Relaxed structures from a DFT study of these cases:
- an S vacancy with added H near the interface of amorphous HfO2 on monolayer WS2
- an S vacancy near the interface of amorphous HfO2 on monolayer WS2

They can include metastable forms and reference structures, such as a clean host or a free molecule. Learned potentials proposed many of the starting structures, and made any amorphous part.

A periodic cell (H9Hf46O96S31W16, charge +1), relaxed in r2SCAN+rVV10:
198
Lattice="12.6808 0 0 0 10.9819 0 0 0 19.6542" pbc="T T T"
S 4.38 1.496 1.365
S 2.802 9.755 1.442
S 1.217 1.467 1.467
S 7.539 1.472 1.464
S 10.727 1.491 1.53
S 2.814 4.236 1.469
S 5.948 4.227 1.455
S 9.149 4.217 1.508
S 12.309 4.227 1.49
S 1.225 6.983 1.479
S 4.374 6.994 1.492
S 7.547 6.982 1.482
S 10.727 6.966 1.48
S 12.319 9.735 1.47
S 5.976 9.762 1.479
S 9.14 9.752 1.505
W 2.871 0.611 2.973
W 5.894 0.621 2.991
W 4.385 3.247 2.979
W 1.239 3.312 3.032
W 7.524 3.305 3.029
W 2.812 6.063 3.049
W 5.956 6.059 3.039
W 9.126 6.063 3.047
W 12.326 6.064 3.047
W 1.233 8.822 3.03
W 4.385 8.846 3.028
W 7.535 8.818 3.043
W 10.742 8.803 3.03
W 9.115 0.582 3.068
W 12.319 0.554 3.064
W 10.734 3.321 3.084
S 1.287 1.477 4.554
S 7.452 1.497 4.601
S 10.711 1.476 4.643
S 2.854 4.174 4.586
S 5.922 4.176 4.576
S 9.108 4.232 4.616
S 12.344 4.24 4.619
S 1.241 6.987 4.609
S 4.391 7.004 4.601
S 7.532 6.983 4.605
S 10.719 6.972 4.593
S 9.135 9.697 4.576
S 12.332 9.694 4.593
S 2.841 9.8 4.58
S 5.927 9.799 4.594
H 2.266 1.982 6.321
H 9.002 10.103 6.712
H 11.277 7.442 6.963
O 2.547 2.111 7.241
H 9.033 3.405 7.18
O 11.924 10.667 7.286
O 12.12 2.545 7.395
H 6.31 5.406 7.44
O 12.147 7.514 7.375
O 9.174 10.77 7.387
Hf 10.732 1.196 7.567
O 6.724 6.277 7.573
O 1.589 4.726 7.664
O 3.645 6.596 7.654
O 5.334 3.849 7.814
O 8.977 2.8 7.94
O 4.314 9.787 7.888
O 1.933 9.785 8.006
O 5.169 1.075 8.304
Hf 3.609 4.711 8.297
Hf 3.138 0.479 8.428
O 11.048 4.96 8.376
Hf 12.66 9.288 8.43
Hf 0.983 2.905 8.539
O 7.587 8.954 8.506
Hf 0.109 5.848 8.583
Hf 6.613 2.58 8.692
Hf 3.272 8.193 8.673
Hf 6.007 10.181 8.896
O 1.308 7.518 9.078
O 7.512 0.66 9.275
O 1.12 1.085 9.319
Hf 7.226 7.012 9.282
O 9.141 6.408 9.446
O 10.731 8.833 9.432
Hf 9.124 10.041 9.434
O 10.492 0.713 9.465
O 2.975 3.134 9.581
O 7.497 4.381 9.58
Hf 9.63 4.38 9.647
O 5.316 8.053 9.599
O 0.602 4.281 9.969
O 3.724 5.498 10.181
O 3.212 0.136 10.375
O 0.458 9.696 10.382
O 12.208 6.54 10.473
O 5.969 2.522 10.553
O 11.163 3.174 10.614
O 3.078 8.246 10.796
O 5.817 10.543 10.826
O 8.466 8.519 10.876
O 8.588 2.641 11.036
Hf 10.231 7.336 10.974
O 6.528 6.199 11.117
Hf 1.187 0.485 11.242
Hf 0.894 7.931 11.211
Hf 4.643 6.928 11.331
O 8.903 10.912 11.342
Hf 10.336 1.553 11.357
O 10.269 5.322 11.414
Hf 7.132 1.05 11.464
Hf 2.975 3.954 11.485
Hf 6.876 4.145 11.59
Hf 12.207 4.677 11.719
Hf 4.081 10.142 11.929
O 1.55 5.386 12.006
O 1.821 2.271 12.112
O 12.072 0.734 12.232
O 11.658 8.253 12.161
O 4.911 4.24 12.303
O 5.282 8.558 12.512
O 2.095 10.198 12.514
Hf 8.283 9.27 12.795
O 9.307 7.37 13.018
O 4.563 0.605 13.097
O 6.886 2.42 13.071
O 8.232 4.657 13.064
O 1.525 7.85 13.067
O 3.784 6.531 13.167
O 7.164 10.856 13.213
O 9.836 1.675 13.333
O 12.327 3.536 13.405
O 12.204 6.106 13.644
O 9.976 9.805 13.561
O 2.833 3.983 13.706
Hf 1.839 6.045 14.022
Hf 11.085 7.916 14.098
Hf 11.205 0.336 14.181
Hf 1.364 2.564 14.177
O 6.06 5.923 14.214
Hf 8.571 3.001 14.321
Hf 8.092 6.264 14.426
Hf 5.066 7.715 14.369
O 7.222 8.293 14.426
Hf 1.637 9.418 14.421
Hf 5.94 0.868 14.494
Hf 4.687 4.434 14.484
O 12.281 9.559 14.59
O 1.746 0.516 14.691
O 3.603 9.084 14.846
O 4.831 2.478 15.176
Hf 11.599 4.754 15.202
O 10.03 6.143 15.162
O 0.981 4.539 15.342
O 12.479 1.737 15.386
O 1.423 7.503 15.408
O 10.22 3.248 15.502
O 7.844 4.508 15.546
O 3.484 5.798 15.499
O 7.565 1.767 15.571
O 5.75 10.273 15.7
O 10.216 0.518 15.853
O 9.955 8.688 15.914
O 2.306 2.57 16.136
O 12.026 6.549 16.401
O 5.282 7.769 16.391
O 7.891 6.91 16.509
O 5.33 4.485 16.636
Hf 7.127 8.871 16.618
Hf 1.318 0.699 16.747
O 1.683 9.647 16.665
Hf 3.939 9.488 16.869
Hf 11.26 2.074 17.077
Hf 4.274 2.433 17.139
Hf 10.21 7.087 17.138
O 11.869 4.081 17.19
O 8.118 10.501 17.205
O 3.38 0.506 17.33
Hf 1.271 3.967 17.317
Hf 0.869 7.708 17.276
O 12.11 0.103 17.449
Hf 7.237 5.053 17.364
Hf 10.297 10.158 17.398
Hf 7.788 1.536 17.542
Hf 3.848 5.971 17.475
O 3.108 7.896 17.829
O 5.842 1.537 17.95
O 1.667 5.904 17.878
O 0.585 2.2 18.041
O 11.649 8.431 17.969
O 3.292 3.979 18.081
O 9.784 1.258 18.234
O 7.856 3.419 18.184
O 5.695 9.404 18.165
O 9.211 5.636 18.257
O 9.003 8.482 18.295
O 5.708 6.096 18.545
H 5.888 10.277 18.542
H 9.588 4.844 18.657
H 5.872 6.929 19.006
H 8.881 8.282 19.228

A periodic cell (H9Hf46O96S31W16, net moment 1 μB), relaxed in r2SCAN+rVV10:
198
Lattice="12.6808 0 0 0 10.9819 0 0 0 19.6542" pbc="T T T"
S 4.348 1.473 1.366
S 2.75 4.21 1.449
S 5.963 4.21 1.428
S 2.767 9.706 1.437
S 1.194 1.432 1.494
S 7.503 1.435 1.489
S 9.131 4.183 1.521
S 12.281 4.187 1.506
S 10.701 6.938 1.492
S 1.183 6.953 1.476
S 4.344 6.951 1.47
S 7.536 6.962 1.481
S 5.951 9.728 1.484
S 9.116 9.726 1.525
S 12.287 9.71 1.489
S 10.701 1.46 1.555
W 4.374 3.272 2.931
W 2.882 0.523 2.982
W 5.815 0.557 3.012
W 1.217 3.28 3.044
W 7.497 3.282 3.035
W 2.779 6.026 3.03
W 5.938 6.027 3.02
W 1.207 8.784 3.036
W 4.355 8.79 3.017
W 10.715 8.771 3.047
W 12.295 0.524 3.083
W 9.085 0.553 3.086
W 10.709 3.292 3.103
W 9.103 6.033 3.056
W 12.298 6.03 3.056
W 7.505 8.787 3.051
S 1.295 1.427 4.559
S 7.397 1.459 4.606
S 2.849 4.15 4.574
S 5.892 4.159 4.568
S 9.077 4.202 4.627
S 12.326 4.208 4.63
S 1.221 6.948 4.607
S 7.5 6.949 4.603
S 10.694 6.939 4.607
S 4.364 6.953 4.581
S 2.829 9.733 4.596
S 5.878 9.744 4.609
S 9.1 9.666 4.59
S 12.31 9.66 4.605
S 10.683 1.447 4.666
H 2.272 1.988 6.313
H 8.986 10.121 6.692
H 11.345 7.454 6.878
O 2.544 2.117 7.239
H 9.015 3.407 7.165
O 11.944 10.69 7.302
O 12.11 2.565 7.418
H 6.313 5.421 7.417
O 12.172 7.527 7.373
O 9.188 10.76 7.388
Hf 10.731 1.205 7.54
O 6.718 6.288 7.587
O 1.593 4.736 7.668
O 3.652 6.608 7.662
O 5.341 3.858 7.822
O 8.968 2.818 7.939
O 4.32 9.799 7.895
O 1.941 9.795 8.019
O 5.176 1.087 8.306
Hf 3.615 4.721 8.287
Hf 3.146 0.492 8.422
O 11.056 4.974 8.382
Hf 12.669 9.298 8.428
Hf 0.989 2.914 8.534
O 7.591 8.961 8.51
Hf 0.116 5.861 8.578
Hf 6.623 2.592 8.684
Hf 3.279 8.205 8.676
Hf 6.015 10.193 8.892
O 1.318 7.524 9.088
O 7.518 0.669 9.272
O 1.131 1.099 9.322
Hf 7.231 7.022 9.285
O 9.146 6.418 9.447
O 10.741 8.844 9.436
Hf 9.133 10.05 9.425
O 10.483 0.732 9.45
O 2.987 3.147 9.581
O 7.502 4.395 9.585
Hf 9.635 4.389 9.643
O 5.321 8.063 9.604
O 0.615 4.29 9.974
O 3.728 5.512 10.178
O 3.222 0.15 10.374
O 0.468 9.706 10.384
O 12.213 6.55 10.472
O 5.98 2.531 10.55
O 11.169 3.187 10.613
O 3.086 8.259 10.8
O 5.826 10.552 10.823
O 8.473 8.528 10.877
O 8.595 2.65 11.03
Hf 10.238 7.346 10.972
O 6.535 6.211 11.123
Hf 1.198 0.496 11.24
Hf 0.901 7.939 11.211
Hf 10.344 1.56 11.344
Hf 4.648 6.936 11.33
O 8.91 10.92 11.338
O 10.275 5.332 11.414
Hf 7.14 1.06 11.459
Hf 2.977 3.97 11.479
Hf 6.881 4.154 11.589
Hf 12.213 4.689 11.714
Hf 4.09 10.152 11.925
O 1.555 5.406 12.006
O 1.83 2.283 12.111
O 12.079 0.746 12.222
O 11.665 8.261 12.16
O 4.915 4.252 12.297
O 5.292 8.569 12.51
O 2.106 10.212 12.515
Hf 8.29 9.28 12.793
O 9.316 7.38 13.017
O 4.575 0.612 13.095
O 6.894 2.43 13.068
O 8.241 4.666 13.06
O 1.535 7.864 13.067
O 3.791 6.544 13.166
O 7.173 10.868 13.212
O 9.844 1.687 13.323
O 12.338 3.551 13.402
O 12.214 6.121 13.648
O 9.984 9.817 13.555
O 2.838 4 13.703
Hf 1.845 6.059 14.024
Hf 11.092 7.928 14.099
Hf 11.213 0.351 14.174
Hf 1.373 2.579 14.176
O 6.069 5.935 14.205
Hf 8.579 3.01 14.319
Hf 8.101 6.274 14.424
Hf 5.076 7.728 14.368
O 7.231 8.301 14.424
Hf 1.645 9.431 14.421
Hf 5.95 0.878 14.495
Hf 4.693 4.45 14.484
O 12.288 9.575 14.58
O 1.754 0.53 14.686
O 3.609 9.091 14.845
O 4.836 2.489 15.167
Hf 11.607 4.766 15.205
O 10.04 6.154 15.161
O 0.99 4.552 15.344
O 12.485 1.75 15.378
O 1.419 7.517 15.408
O 10.23 3.259 15.495
O 7.852 4.519 15.537
O 3.492 5.816 15.498
O 7.574 1.777 15.571
O 5.756 10.277 15.692
O 10.225 0.528 15.843
O 9.972 8.694 15.905
O 2.312 2.584 16.131
O 12.034 6.552 16.414
O 5.289 7.778 16.387
O 7.903 6.917 16.503
O 5.341 4.498 16.619
Hf 7.133 8.874 16.627
Hf 1.327 0.712 16.743
O 1.69 9.66 16.661
Hf 3.948 9.501 16.868
Hf 11.268 2.082 17.074
Hf 4.281 2.447 17.133
Hf 10.219 7.098 17.142
O 11.877 4.087 17.186
O 8.128 10.509 17.179
O 3.39 0.519 17.315
Hf 1.28 3.978 17.321
Hf 0.877 7.72 17.281
O 12.12 0.112 17.432
Hf 7.252 5.059 17.364
Hf 10.305 10.17 17.392
Hf 7.794 1.538 17.547
Hf 3.859 5.986 17.479
O 3.111 7.908 17.816
O 5.848 1.552 17.932
O 1.677 5.917 17.87
O 0.592 2.208 18.03
O 11.654 8.446 17.961
O 3.303 3.994 18.065
O 9.797 1.252 18.223
O 7.885 3.422 18.16
O 5.7 9.413 18.157
O 9.215 5.647 18.253
O 9.006 8.499 18.284
O 5.724 6.085 18.527
H 5.889 10.262 18.584
H 9.583 4.882 18.71
H 5.888 6.823 19.125
H 8.886 8.339 19.226

A periodic cell (H9Hf46O96S31W16, net moment 1 μB), relaxed in r2SCAN+rVV10:
198
Lattice="12.6808 0 0 0 10.9819 0 0 0 19.6542" pbc="T T T"
S 4.416 1.471 1.374
S 7.607 1.474 1.443
S 2.847 9.717 1.439
S 1.228 1.473 1.452
S 10.771 1.488 1.527
S 2.869 4.212 1.495
S 5.984 4.209 1.474
S 9.201 4.218 1.503
S 12.355 4.223 1.49
S 1.272 6.963 1.483
S 4.415 6.984 1.51
S 7.582 6.971 1.484
S 10.771 6.959 1.48
S 6.01 9.749 1.49
S 9.183 9.741 1.502
S 12.363 9.724 1.468
W 2.853 0.609 2.947
W 5.99 0.662 2.98
W 4.449 3.196 3.013
W 1.272 3.3 3.037
W 7.588 3.297 3.026
W 6 6.045 3.05
W 9.17 6.059 3.047
W 12.369 6.055 3.05
W 1.274 8.807 3.026
W 4.422 8.84 3.04
W 7.578 8.81 3.039
W 10.785 8.797 3.027
W 9.161 0.581 3.062
W 12.356 0.551 3.06
W 10.779 3.319 3.082
W 2.857 6.046 3.06
S 1.315 1.469 4.563
S 7.518 1.506 4.616
S 10.75 1.47 4.641
S 2.902 4.15 4.599
S 5.985 4.155 4.592
S 9.159 4.23 4.615
S 12.384 4.235 4.62
S 1.283 6.976 4.614
S 4.435 6.994 4.609
S 7.576 6.979 4.607
S 10.761 6.969 4.59
S 9.176 9.692 4.569
S 12.375 9.687 4.586
S 2.867 9.804 4.574
S 5.981 9.82 4.585
H 2.281 1.997 6.317
H 8.983 10.11 6.687
H 11.34 7.447 6.866
O 2.539 2.115 7.249
H 9.002 3.398 7.164
O 11.921 10.675 7.296
O 12.095 2.555 7.42
H 6.298 5.411 7.413
O 12.162 7.517 7.371
O 9.166 10.755 7.383
Hf 10.715 1.195 7.539
O 6.704 6.277 7.579
O 1.575 4.725 7.668
O 3.635 6.593 7.659
O 5.323 3.846 7.82
O 8.955 2.809 7.938
O 4.304 9.785 7.892
O 1.924 9.781 8.016
O 5.159 1.073 8.303
Hf 3.596 4.707 8.287
Hf 3.13 0.477 8.42
O 11.038 4.965 8.379
Hf 12.653 9.288 8.426
Hf 0.973 2.903 8.537
O 7.575 8.949 8.508
Hf 0.099 5.85 8.577
Hf 6.605 2.58 8.682
Hf 3.262 8.191 8.674
Hf 5.999 10.181 8.887
O 1.302 7.512 9.089
O 7.501 0.658 9.269
O 1.114 1.085 9.318
Hf 7.213 7.009 9.28
O 10.467 0.722 9.447
O 9.129 6.407 9.445
O 10.724 8.834 9.434
Hf 9.116 10.04 9.423
O 2.968 3.138 9.586
O 7.484 4.385 9.581
Hf 9.617 4.379 9.64
O 5.305 8.05 9.6
O 0.596 4.279 9.973
O 3.711 5.503 10.177
O 3.206 0.139 10.371
O 0.451 9.694 10.383
O 5.962 2.519 10.548
O 12.194 6.539 10.469
O 11.151 3.177 10.612
O 3.07 8.249 10.798
O 5.809 10.54 10.82
O 8.456 8.518 10.875
O 8.576 2.639 11.028
Hf 10.22 7.336 10.97
O 6.519 6.199 11.12
Hf 1.181 0.485 11.239
Hf 0.883 7.927 11.209
Hf 10.325 1.55 11.343
Hf 4.632 6.925 11.329
O 8.892 10.91 11.335
O 10.257 5.322 11.412
Hf 7.122 1.048 11.458
Hf 2.959 3.962 11.479
Hf 6.863 4.142 11.586
Hf 12.194 4.679 11.713
Hf 4.073 10.14 11.922
O 1.535 5.398 12.004
O 1.811 2.273 12.11
O 12.061 0.735 12.221
O 11.648 8.251 12.159
O 4.897 4.24 12.296
O 5.274 8.558 12.509
O 2.09 10.203 12.514
Hf 8.272 9.269 12.792
O 9.297 7.369 13.016
O 4.559 0.6 13.093
O 6.876 2.418 13.066
O 8.222 4.655 13.058
O 1.517 7.855 13.066
O 3.772 6.534 13.164
O 7.156 10.857 13.211
O 9.826 1.676 13.322
O 12.318 3.541 13.4
O 12.194 6.11 13.645
O 9.966 9.806 13.553
O 2.819 3.989 13.702
Hf 1.827 6.049 14.022
Hf 11.073 7.917 14.098
Hf 11.194 0.339 14.172
Hf 1.353 2.568 14.174
O 6.049 5.924 14.203
Hf 8.559 2.998 14.318
Hf 8.081 6.263 14.422
Hf 5.056 7.716 14.368
O 7.212 8.29 14.422
Hf 1.628 9.421 14.42
Hf 5.931 0.866 14.496
Hf 4.674 4.438 14.482
O 12.271 9.563 14.58
O 1.735 0.519 14.685
O 3.592 9.082 14.846
O 4.816 2.477 15.166
Hf 11.587 4.756 15.201
O 10.019 6.142 15.159
O 0.97 4.543 15.341
O 12.465 1.739 15.375
O 1.404 7.507 15.406
O 10.21 3.248 15.492
O 7.831 4.507 15.536
O 3.473 5.804 15.495
O 7.555 1.765 15.57
O 5.737 10.269 15.698
O 10.205 0.517 15.841
O 9.947 8.685 15.904
O 2.291 2.574 16.13
O 12.013 6.548 16.404
O 5.271 7.766 16.384
O 7.882 6.904 16.5
O 5.32 4.486 16.619
Hf 7.116 8.862 16.628
Hf 1.307 0.701 16.741
O 1.672 9.65 16.66
Hf 3.932 9.491 16.871
Hf 11.248 2.073 17.071
Hf 4.261 2.438 17.133
Hf 10.198 7.088 17.138
O 11.855 4.08 17.183
O 8.108 10.5 17.182
O 3.37 0.509 17.316
Hf 1.258 3.969 17.318
Hf 0.857 7.712 17.278
O 12.1 0.101 17.43
Hf 7.231 5.048 17.363
Hf 10.284 10.161 17.393
Hf 7.774 1.529 17.548
Hf 3.839 5.975 17.476
O 3.092 7.896 17.814
O 5.829 1.551 17.933
O 1.653 5.908 17.867
O 0.568 2.199 18.027
O 11.631 8.436 17.959
O 3.278 3.985 18.065
O 9.778 1.243 18.221
O 7.869 3.414 18.16
O 9.195 5.64 18.25
O 5.684 9.38 18.162
O 8.978 8.486 18.279
O 5.7 6.069 18.532
H 5.879 10.205 18.629
H 9.564 4.874 18.707
H 5.859 6.82 19.118
H 8.85 8.316 19.219

A periodic cell (H9Hf46O96S31W16, net moment 1 μB), relaxed in r2SCAN+rVV10:
198
Lattice="12.6808 0 0 0 10.9819 0 0 0 19.6542" pbc="T T T"
S 4.479 1.404 1.418
S 1.306 1.409 1.493
S 7.673 1.411 1.458
S 10.845 1.421 1.549
S 2.925 4.147 1.537
S 6.033 4.141 1.506
S 9.261 4.151 1.519
S 12.426 4.159 1.523
S 1.342 6.904 1.526
S 7.642 6.902 1.506
S 10.841 6.895 1.504
S 2.912 9.674 1.496
S 6.071 9.664 1.509
S 9.253 9.669 1.524
S 12.44 9.66 1.506
S 4.468 6.923 1.553
W 2.917 0.576 3.015
W 6.066 0.57 2.995
W 7.645 3.228 3.045
W 9.227 0.514 3.077
W 12.433 0.493 3.094
W 4.478 3.13 3.055
W 1.33 3.229 3.086
W 10.84 3.255 3.102
W 2.917 5.977 3.106
W 6.062 5.98 3.078
W 9.233 5.992 3.064
W 12.433 5.992 3.082
W 1.342 8.745 3.072
W 7.644 8.74 3.063
W 10.853 8.732 3.054
W 4.49 8.778 3.08
S 1.371 1.414 4.637
S 7.585 1.435 4.63
S 6.043 4.088 4.614
S 9.217 4.163 4.631
S 4.503 6.927 4.644
S 7.646 6.91 4.629
S 10.818 6.903 4.614
S 9.244 9.629 4.591
S 12.438 9.628 4.622
S 2.934 9.747 4.619
S 6.056 9.748 4.618
S 10.81 1.407 4.66
S 2.953 4.079 4.654
S 12.435 4.172 4.652
S 1.342 6.911 4.657
H 8.972 10.14 6.67
H 11.286 7.334 6.924
H 4.969 1.362 7.118
H 9.023 3.43 7.165
O 2.525 1.958 7.291
O 11.905 10.631 7.327
O 12.082 2.56 7.397
H 6.304 5.444 7.35
O 12.116 7.442 7.41
O 9.139 10.777 7.379
Hf 10.741 1.176 7.526
O 1.625 4.719 7.648
O 6.712 6.297 7.563
O 3.673 6.568 7.629
O 5.382 3.825 7.808
O 1.84 9.649 7.949
O 4.255 9.782 7.895
O 5.252 1.115 8.012
O 8.937 2.859 7.951
Hf 3.636 4.685 8.284
Hf 2.885 0.355 8.353
Hf 1.076 2.835 8.377
O 11.024 4.944 8.37
Hf 12.576 9.205 8.446
O 7.557 8.938 8.492
Hf 0.118 5.771 8.592
Hf 6.752 2.691 8.7
Hf 3.252 8.13 8.662
Hf 5.984 10.128 8.826
O 1.314 7.432 9.1
O 7.425 0.667 9.232
O 1.023 1.047 9.301
Hf 7.207 6.979 9.29
O 10.427 0.727 9.437
O 9.141 6.437 9.435
O 10.683 8.847 9.444
Hf 9.081 10.056 9.413
O 2.987 3.195 9.606
Hf 9.625 4.41 9.643
O 7.471 4.479 9.582
O 5.304 8.046 9.579
O 0.604 4.218 9.956
O 3.708 5.556 10.153
O 3.154 0.163 10.328
O 0.461 9.649 10.376
O 5.935 2.555 10.49
O 12.161 6.526 10.45
O 11.103 3.192 10.623
O 5.747 10.553 10.736
O 3.065 8.265 10.792
O 8.511 2.641 10.939
O 8.425 8.528 10.869
Hf 10.199 7.349 10.983
O 6.507 6.223 11.146
Hf 1.136 0.498 11.23
Hf 0.884 7.876 11.21
Hf 10.273 1.56 11.32
Hf 4.619 6.942 11.346
O 8.826 10.932 11.31
Hf 7.042 1.053 11.425
O 10.241 5.337 11.425
Hf 2.904 4.006 11.451
Hf 6.821 4.16 11.598
Hf 12.184 4.672 11.677
Hf 4.025 10.167 11.871
O 1.503 5.482 11.971
O 1.774 2.294 12.1
O 12.011 0.743 12.191
O 11.64 8.246 12.151
O 4.86 4.279 12.282
O 5.249 8.602 12.495
O 2.074 10.252 12.517
Hf 8.242 9.292 12.781
O 4.578 0.647 13.002
O 6.854 2.442 13.029
O 8.189 4.676 13.047
O 9.276 7.393 13.013
O 1.513 7.897 13.068
O 3.756 6.565 13.181
O 7.12 10.877 13.187
O 9.785 1.709 13.293
O 12.307 3.578 13.391
O 9.943 9.835 13.523
O 2.769 4.04 13.684
O 12.191 6.151 13.672
Hf 1.784 6.084 14.027
Hf 11.053 7.945 14.092
Hf 11.16 0.372 14.156
Hf 1.331 2.599 14.168
O 6.019 5.964 14.206
Hf 8.53 3.024 14.31
Hf 8.055 6.29 14.419
Hf 5.043 7.775 14.364
O 7.192 8.319 14.417
Hf 1.601 9.458 14.418
Hf 5.892 0.893 14.469
Hf 4.628 4.489 14.475
O 12.242 9.604 14.561
O 1.723 0.552 14.685
O 3.558 9.106 14.851
O 4.775 2.508 15.133
Hf 11.562 4.785 15.203
O 9.996 6.172 15.155
O 0.94 4.57 15.349
O 12.438 1.764 15.359
O 1.356 7.542 15.409
O 7.513 1.789 15.544
O 10.183 3.271 15.474
O 7.805 4.535 15.526
O 3.42 5.823 15.508
O 5.704 10.287 15.661
O 10.17 0.547 15.822
O 9.932 8.71 15.889
O 2.264 2.607 16.126
O 11.983 6.557 16.436
O 5.242 7.796 16.387
O 7.856 6.931 16.492
O 5.289 4.511 16.601
Hf 7.082 8.89 16.631
Hf 1.283 0.731 16.738
O 1.64 9.68 16.662
Hf 3.896 9.518 16.872
Hf 11.22 2.094 17.061
Hf 4.234 2.473 17.112
Hf 10.166 7.117 17.138
O 11.823 4.094 17.18
O 8.078 10.531 17.152
O 3.345 0.54 17.305
Hf 1.228 3.995 17.322
Hf 0.824 7.737 17.285
O 12.068 0.128 17.411
Hf 7.205 5.073 17.356
Hf 10.254 10.188 17.378
Hf 7.746 1.555 17.526
Hf 3.805 5.999 17.481
O 3.059 7.922 17.815
O 5.802 1.576 17.909
O 1.624 5.933 17.875
O 0.541 2.219 18.023
O 11.593 8.471 17.956
O 7.847 3.436 18.14
O 3.251 4.009 18.063
O 5.647 9.449 18.149
O 9.748 1.263 18.207
O 9.162 5.668 18.249
O 8.933 8.521 18.263
O 5.674 6.069 18.529
H 5.833 10.292 18.589
H 9.53 4.911 18.721
H 5.826 6.75 19.196
H 8.815 8.382 19.21

A periodic cell (H9Hf46O96S31W16, charge -1), relaxed in r2SCAN+rVV10:
198
Lattice="12.6808 0 0 0 10.9819 0 0 0 19.6542" pbc="T T T"
S 4.467 1.5 1.365
S 7.682 1.505 1.405
S 1.272 1.514 1.468
S 10.824 1.526 1.525
S 5.996 4.212 1.494
S 9.229 4.247 1.5
S 2.889 4.261 1.495
S 12.374 4.275 1.48
S 1.314 7.017 1.49
S 4.449 7.021 1.516
S 7.62 6.982 1.475
S 10.809 6.997 1.478
S 2.894 9.797 1.47
S 6.064 9.752 1.466
S 9.239 9.766 1.485
S 12.417 9.769 1.477
W 6.075 0.659 2.917
W 9.208 0.612 3.043
W 2.9 0.744 2.99
W 4.362 3.193 3.036
W 7.628 3.294 3.014
W 1.275 3.363 3.039
W 6.034 6.066 3.044
W 9.206 6.089 3.045
W 7.626 8.828 3.019
W 10.832 8.835 3.023
W 1.321 8.858 3.035
W 4.481 8.882 3.036
W 12.399 0.597 3.071
W 10.809 3.361 3.079
W 2.887 6.084 3.067
W 12.404 6.1 3.05
S 7.549 1.509 4.599
S 10.776 1.508 4.644
S 1.335 1.551 4.593
S 2.89 4.194 4.633
S 5.984 4.158 4.571
S 9.176 4.254 4.609
S 12.396 4.287 4.627
S 1.321 7.023 4.619
S 4.48 7.031 4.603
S 7.611 7.004 4.601
S 10.794 7.009 4.588
S 9.216 9.725 4.552
S 12.419 9.728 4.591
S 2.924 9.877 4.572
S 6.043 9.858 4.564
H 2.322 2.033 6.326
H 8.967 10.113 6.669
H 11.407 7.444 6.783
H 8.973 3.386 7.155
O 2.547 2.125 7.272
O 11.918 10.681 7.315
H 6.291 5.416 7.37
O 12.174 7.513 7.373
O 9.162 10.732 7.386
Hf 10.698 1.193 7.516
O 12.072 2.559 7.455
O 6.692 6.272 7.585
O 1.562 4.719 7.683
O 3.629 6.579 7.67
O 5.314 3.833 7.833
O 8.934 2.811 7.941
O 4.296 9.773 7.902
O 1.917 9.769 8.025
O 5.152 1.063 8.309
Hf 3.586 4.693 8.285
Hf 3.124 0.466 8.418
O 11.027 4.963 8.389
Hf 12.645 9.283 8.426
Hf 0.965 2.896 8.545
O 7.566 8.936 8.518
Hf 0.088 5.845 8.578
Hf 6.599 2.572 8.681
Hf 3.254 8.178 8.679
Hf 5.993 10.171 8.887
O 1.297 7.499 9.104
O 7.492 0.647 9.271
O 1.113 1.076 9.322
Hf 7.202 6.995 9.283
O 10.441 0.726 9.437
O 10.719 8.828 9.441
Hf 9.109 10.033 9.419
O 9.119 6.4 9.451
O 2.961 3.136 9.604
O 7.473 4.381 9.59
Hf 9.606 4.371 9.641
O 5.296 8.037 9.606
O 0.586 4.27 9.984
O 3.7 5.499 10.18
O 3.2 0.133 10.374
O 0.445 9.686 10.387
O 12.183 6.532 10.474
O 5.957 2.508 10.55
O 11.137 3.172 10.62
O 3.064 8.245 10.805
O 5.803 10.528 10.822
O 8.449 8.51 10.882
O 8.565 2.628 11.029
Hf 10.21 7.33 10.974
O 6.51 6.189 11.129
Hf 1.176 0.477 11.241
Hf 0.874 7.919 11.214
Hf 10.314 1.539 11.337
Hf 4.624 6.916 11.333
O 8.882 10.9 11.336
O 10.245 5.316 11.417
Hf 7.113 1.038 11.46
Hf 2.947 3.962 11.484
Hf 6.853 4.131 11.592
Hf 12.181 4.674 11.717
Hf 4.065 10.13 11.923
O 1.522 5.397 12.011
O 1.803 2.265 12.117
O 12.051 0.728 12.216
O 11.639 8.242 12.163
O 4.887 4.229 12.3
O 5.267 8.55 12.513
O 2.083 10.197 12.518
Hf 8.261 9.258 12.797
O 9.289 7.359 13.022
O 4.555 0.584 13.099
O 6.867 2.406 13.071
O 8.214 4.641 13.062
O 1.509 7.85 13.071
O 3.76 6.526 13.166
O 7.149 10.848 13.217
O 9.815 1.668 13.319
O 12.31 3.536 13.404
O 9.956 9.797 13.553
O 2.806 3.985 13.709
O 12.184 6.106 13.654
Hf 1.815 6.044 14.03
Hf 11.061 7.91 14.105
Hf 11.183 0.334 14.172
Hf 1.342 2.563 14.179
O 6.039 5.914 14.199
Hf 8.546 2.984 14.328
Hf 8.071 6.251 14.425
Hf 5.047 7.707 14.372
O 7.202 8.277 14.425
Hf 1.618 9.414 14.426
Hf 5.924 0.854 14.508
Hf 4.663 4.431 14.489
O 12.261 9.558 14.576
O 1.725 0.512 14.687
O 3.58 9.071 14.852
O 4.802 2.465 15.165
Hf 11.576 4.748 15.209
O 10.01 6.131 15.164
O 0.959 4.538 15.348
O 12.453 1.732 15.374
O 1.383 7.501 15.412
O 10.202 3.238 15.491
O 7.816 4.497 15.535
O 3.463 5.802 15.498
O 7.545 1.752 15.583
O 5.724 10.254 15.704
O 10.197 0.506 15.839
O 9.944 8.671 15.902
O 2.275 2.567 16.132
O 12.002 6.534 16.42
O 5.259 7.75 16.384
O 7.873 6.887 16.499
O 5.31 4.48 16.608
Hf 7.105 8.842 16.646
Hf 1.297 0.694 16.744
O 1.661 9.643 16.663
Hf 3.924 9.484 16.879
Hf 11.236 2.06 17.075
Hf 4.248 2.433 17.136
Hf 10.187 7.08 17.147
O 11.843 4.067 17.184
O 8.1 10.487 17.162
O 3.36 0.502 17.31
Hf 1.245 3.961 17.327
Hf 0.846 7.705 17.289
O 12.091 0.089 17.422
Hf 7.227 5.034 17.371
Hf 10.273 10.152 17.399
Hf 3.83 5.97 17.484
Hf 7.759 1.508 17.572
O 3.076 7.887 17.809
O 5.814 1.556 17.928
O 1.642 5.901 17.867
O 0.553 2.187 18.024
O 11.616 8.433 17.96
O 7.889 3.397 18.135
O 3.265 3.981 18.058
O 9.774 1.213 18.22
O 5.671 9.343 18.162
O 9.18 5.636 18.254
O 8.953 8.479 18.272
O 5.69 6.036 18.526
H 5.866 10.092 18.742
H 9.537 4.904 18.773
H 5.83 6.665 19.245
H 8.822 8.32 19.215
